Calculated properties

formula	system	theory	remark	E$_b$(F) at constant q = -1 (vs. free F atom, E$_b$ > 0 means bound) [eV]	binding energy relative to an isolated F atom (positive if bound) with the Fermi level at the valence band maximum of GaAs [eV]	F removal energy referenced to the free atom at E$_F$ = (E$_c$ + E$_v$)/2 of GaAs (positive if bound) [eV]	F binding energy E$_b$ (free-atom reference, positive if bound, E$_F$ at the GaAs CBM) [eV]
arsenic dangling bond with three Ga neighbours plus an added F atom, near the interface of a HfO$_2$ on GaAs(110) stack	depth 1.1 Å in GaAs, interface 2 = lower (110) GaAs face meeting HfO$_2$	HISS	one site in one model; the site was built around H, so may be tight; a lower structure may be missing; the passivant doesn't stay bonded at the defect; the defect moves or rebonds away from this site; its depth differs with its charge; not checked against measurements	4.89	4.56	5.16	5.97